Calculated properties

Zn₅Co₆Hf (space group Cmmm), (010) face, 6.1 Å film by BEEF-vdW (remark: doubtful: it includes the strain energy of another functional's geometry) -> γ_surf 1.72 J/m^2
Au₄Fe (space group I4/mmm), (101) face, 8.4 Å film by HISS (remark: doubtful: it includes the strain energy of another functional's geometry) -> γ_surf 1.16 J/m^2
PtPdGe (space group I4̄m2), (100) face, 9.9 Å film by PBEsol -> γ_surf 1.42 J/m^2
YNi2Al2 (space group I4/mmm), (100) surface, 4.0 Å film by r2SCAN -> γ_surf 1.54 J/m^2
BaMgF4 (space group Cmc21), (010) surface, 7.3 Å film by HSE06 -> γ_surf 0.30 J/m^2
Sc₃PTe (space group P2₁/m), (010) face, 7.8 Å film by HISS+SOC (remark: doubtful: it includes the strain energy of another functional's geometry) -> γ_surf 1.34 J/m^2
GeSi3C3Sn (space group Amm2), (010) surface, 17.2 Å film by r2SCAN -> γ_surf 1.52 J/m^2
Na₂KP (space group Fm3̄m), (110) face, 5.1 Å film by HSE12s (remark: doubtful: it includes the strain energy of another functional's geometry) -> γ_surf 0.28 J/m^2
YAg8 (space group I4/mmm), (110) surface, 18.6 Å film by rev-vdW-DF2 (remark: doubtful: it includes the strain energy of another functional's geometry) -> γ_surf 1.03 J/m^2
TlRuF₆ (space group R3̄m), (112̄0) face, 11.5 Å film by optPBE-vdW (remark: doubtful: it includes the strain energy of another functional's geometry) -> γ_surf 0.20 J/m^2
PdCrAs (space group Pnma), (010) face, 3.8 Å film by PET-OMat-S (machine-learned potential) -> γ_surf 0.99 J/m^2
Au₂SrSiSe₄ (space group I222), (100) face, 13.1 Å film by r2SCAN -> γ_surf 0.42 J/m^2
CoSe₂ (space group Fd3̄m), (001) face, 11.9 Å film by HSE06 (remark: doubtful: it includes the strain energy of another functional's geometry) -> γ_surf 0.85 J/m^2
W₂SrO₆ (space group C2/m), (010) face, 4.4 Å film by PET-MAD-S 1.6 (machine-learned potential) -> γ_surf 1.08 J/m^2
RuRh2Pt (space group I-4m2), (100) surface, 7.6 Å film by PBEsol -> γ_surf 2.90 J/m^2
ScLuLa₂O₆ (space group P6̄m2), (112̄0) face, 3.8 Å film by SevenNet-0 (machine-learned potential) -> γ_surf 0.85 J/m^2
Pt₂YLa (space group Amm2), (010) face, 5.7 Å film by r2SCAN -> γ_surf 1.31 J/m^2
α-RuP4 (space group P21/c), (010) surface, 4.7 Å film by LDA (remark: doubtful: it includes the strain energy of another functional's geometry) -> γ_surf 1.73 J/m^2
Ir3RhIn4 (space group I4/mmm), (100) surface, 4.6 Å film by MACE-MPA-0 (machine-learned potential) -> γ_surf 1.26 J/m^2
Al₂Ca₃O₆ (space group I4/mmm), (101) face, 10.8 Å film by vdW-DF3-opt1 (remark: doubtful: it includes the strain energy of another functional's geometry) -> γ_surf 1.13 J/m^2
CaCO₃ (space group P1̄), (001) face, 18.7 Å film by r2SCAN -> γ_surf 0.42 J/m^2; vs measured: CaCO3 (R-3c): surface energy = 0.23 J/m² (single crystal, 298 K)
Be2SeTe (space group I-42d), (110) surface, 7.6 Å film by PBEsol -> γ_surf 0.55 J/m^2
Mo3Al2C (space group P4132), (001) surface, 6.8 Å film by HSE06 (remark: doubtful: it includes the strain energy of another functional's geometry) -> γ_surf 2.57 J/m^2
Pt₂IrMo₃ (space group P2/m), (100) face, 14.6 Å film by MACE-MPA-0 (machine-learned potential) -> γ_surf 2.37 J/m^2